First-principles data

| crystal | case | theory | remark | log₁₀[k∞(100 °C)/(cm³ molec⁻¹ s⁻¹)] | log₁₀[k∞(200 °C)/(cm³ molec⁻¹ s⁻¹)] | log₁₀[k∞(300 °C)/(cm³ molec⁻¹ s⁻¹)] | log₁₀[k∞(400 °C)/(cm³ molec⁻¹ s⁻¹)] |
|---|---|---|---|---|---|---|---|
| the gas-phase protolysis SiHCl3 + CH3CH2OH → SiCl3OCH2CH3 + H2 | - | transition-state theory with Eckart tunneling on r2SCAN-D4//ωB97X-D3(BJ) | the same calculation in ωB97M-V missed its lab check on rates | -28.2 | -25.5 | -23.7 | -22.4 |
| vapor-phase abstraction reaction of B(CH3)3 with oxygen atoms producing B(CH2)(CH3)2 and OH | - | transition-state theory with Eckart tunneling on CCSD(T)//ωB97X-D3(BJ) | this method's rates of abstraction were about tenfold off measurements | -15.2 | -14.5 | -13.9 | -13.5 |
| gas-phase reaction SiH[N(CH3)2]3 + SiH2Cl2 → SiCl[N(CH3)2]3 + SiH3Cl | - | transition-state theory with Eckart tunneling on ωB97M-V//ωB97X-D3(BJ) | not checked against measurements; part of the path wasn't followed, so the barrier may be higher | -33.1 | -29.4 | -26.9 | -25.1 |
| RuOF4 + CH3OH → RuO(CH3O)F3 + HF (gas-phase protonolysis) | - | transition-state theory with Eckart tunneling on PBE0-D3(BJ)//ωB97X-D3(BJ) | the same calculation in ωB97M-V missed its lab check on rates; overstated, as the saddle lies below the reactants | -13.5 | -13.6 | -13.7 | -13.7 |
| MoO2Br2 + CH3SH → MoO2(CH3S)Br + HBr (gas-phase protonolysis) | - | transition-state theory with Eckart tunneling on PBE0-D3(BJ)//ωB97X-D3(BJ) | the same calculation in ωB97M-V missed its lab check on rates | -21.2 | -19.8 | -18.8 | -18.1 |
| gas-phase protolysis ScCp2Cl + N2H4 → Sc(NH2NH)CpCl + CpH | - | transition-state theory with Eckart tunneling on PW6B95-D3(BJ)//ωB97X-D3(BJ) | the same calculation in ωB97M-V missed its lab check on rates | -23.4 | -21.6 | -20.4 | -19.5 |
| metathesis reaction AlHF2 + SiH4 → AlH2F + SiH3F in the gas phase | - | transition-state theory with Eckart tunneling on PBE0-D3(BJ)//ωB97X-D3(BJ) | not checked against measurements | -19.7 | -18.2 | -17.3 | -16.6 |
| In(CH3)2(NH2) + NH3 → In(CH3)(NH2)2 + CH4 (gas-phase protonolysis) | - | transition-state theory with Eckart tunneling on CCSD(T)//ωB97X-D3(BJ) | the same calculation in ωB97M-V missed its lab check on rates; its basis overbinds saddles with such heavy atoms, so the barrier is probably too low | -25.6 | -23.2 | -21.5 | -20.3 |
| gas-phase ligand exchange Ga(CH3)3 + Si(CH3)3(N(CH3)2) → Ga(N(CH3)2)(CH3)2 + Si(CH3)4 | - | transition-state theory with Eckart tunneling on r2SCAN-D4//ωB97X-D3(BJ) | not checked against measurements | -32.9 | -29.6 | -27.4 | -25.8 |
| the gas-phase ligand exchange MoO2Cl2 + BBr3 → MoO2BrCl + BBr2Cl | - | transition-state theory with Eckart tunneling on PBE0-D3(BJ)//ωB97X-D3(BJ) | not checked against measurements | -19.5 | -18.6 | -18.0 | -17.6 |
| the gas-phase ligand exchange BBr2CH2CH3 + Zn(C2H5)2 → BBr(CH2CH3)2 + Zn(C2H5)Br | - | transition-state theory with Eckart tunneling on PBE0-D3(BJ)//ωB97X-D3(BJ) | not checked against measurements; overstated, as the saddle lies below the reactants | -16.3 | -16.3 | -16.3 | -16.2 |
| gas-phase ligand exchange Ta(N(CH3)2)5 + SiH2Cl2 → Ta(N(CH3)2)4Cl + SiH2ClN(CH3)2 | - | transition-state theory with Eckart tunneling on PBE0-D3(BJ)//ωB97X-D3(BJ) | not checked against measurements; overstated, as the saddle lies below the reactants | -18.7 | -18.2 | -17.9 | -17.7 |
| gas-phase oxidative addition Ru(C2H5)Cp(CO) + PH3 → RuH(C2H5)(PH2)Cp(CO) | - | transition-state theory with Eckart tunneling on PBE0-D3(BJ)//ωB97X-D3(BJ) | the same calculation in ωB97M-V missed its lab check on rates; overstated, as the saddle lies below the reactants; may be far slower at low pressure | -13.7 | -13.7 | -13.6 | -13.5 |
| vapor-phase exchange reaction [Rh(acac)(cod)] + SiH2I2 → [Rh(cod)I] + SiH2IOC(CH3)(CHC(CH3)(O)) | acac: acetylacetonate, cod: 1,5-cyclooctadiene | transition-state theory with Eckart tunneling on r2SCAN-D4//ωB97X-D3(BJ) | not checked against measurements | -24.6 | -22.9 | -21.9 | -21.1 |
| metathesis reaction MoOCl4 + GeH4 → MoH(O)Cl3 + GeH3Cl in the gas phase | - | transition-state theory with Eckart tunneling on PW6B95-D3(BJ)//ωB97X-D3(BJ) | not checked against measurements | -25.2 | -22.6 | -20.9 | -19.7 |
| the gas-phase insertion TiCpCl3 + SiF2 → Ti(SiClF2)CpCl2 | - | transition-state theory with Eckart tunneling on r2SCAN-D4//ωB97X-D3(BJ) | the same calculation in ωB97M-V missed its lab check on rates; overstated, as the saddle lies below the reactants; may be far slower at low pressure | -15.1 | -15.2 | -15.3 | -15.3 |
| gas-phase protolysis NbH3Cp2 + HCOOH → NbH3(HCOO)Cp + CpH | - | transition-state theory with Eckart tunneling on ωB97M-V//ωB97X-D3(BJ) | this method missed its lab check on rates; part of the path wasn't followed, so the barrier may be higher | -36.5 | -31.7 | -28.6 | -26.3 |
| WOF3I + HI → WOF2I2 + HF (gas-phase protonolysis) | - | transition-state theory with Eckart tunneling on PBE0-D3(BJ)//ωB97X-D3(BJ) | the same calculation in ωB97M-V missed its lab check on rates | -20.4 | -19.0 | -18.1 | -17.5 |
| the gas-phase abstraction Ru(PhEt)(chd) + F → Ru(cyclo[CH2CHCHCHCHCH])(PhEt) + HF | PhEt: ethylbenzene, chd: 1,3-cyclohexadiene | transition-state theory with Eckart tunneling on r2SCAN-D4//ωB97X-D3(BJ) | not checked against measurements; in ωB97M-V at 300 °C it's limited by collisions, so only an upper bound; overstated, as the saddle lies below the reactants | -9.3 | -9.2 | -9.2 | -9.2 |
| gas-phase ligand exchange Ta((CH3)3CN)(N(CH3)2)3 + BH3 → TaH((CH3)3CN)(N(CH3)2)2 + BH2N(CH3)2 | - | transition-state theory with Eckart tunneling on ωB97M-V//ωB97X-D3(BJ) | not checked against measurements; in ωB97M-V at 300 °C it's limited by collisions, so only an upper bound; overstated, as the saddle lies below the reactants | -9.2 | -9.2 | -9.1 | -9.1 |
| SiH(CH3)3 + CH3CH2OH → Si(CH3)3(OCH2CH3) + H2 (gas-phase protonolysis) | - | transition-state theory with Eckart tunneling on ωB97M-V//ωB97X-D3(BJ) | this method missed its lab check on rates | -33.9 | -29.8 | -27.2 | -25.3 |
| metathesis reaction WH2F4 + SiH4 → WH3F3 + SiH3F in the gas phase | - | transition-state theory with Eckart tunneling on CCSD(T)//ωB97X-D3(BJ) | not checked against measurements; a structure keeps a stray imaginary mode; its basis overbinds saddles with such heavy atoms, so the barrier is probably too low | -15.3 | -14.9 | -14.6 | -14.3 |
| SiHCl2I + HI → SiHClI2 + HCl (gas-phase protonolysis) | - | transition-state theory with Eckart tunneling on PBE0-D3(BJ)//ωB97X-D3(BJ) | the same calculation in ωB97M-V missed its lab check on rates | -33.8 | -29.5 | -26.6 | -24.6 |
| the gas-phase protolysis Ta(CH3O)2Cl3 + CH3OH → Ta(CH3O)3Cl2 + HCl | - | transition-state theory with Eckart tunneling on PBE0-D3(BJ)//ωB97X-D3(BJ) | the same calculation in ωB97M-V missed its lab check on rates; overstated, as the saddle lies below the reactants | -14.0 | -14.0 | -14.0 | -14.0 |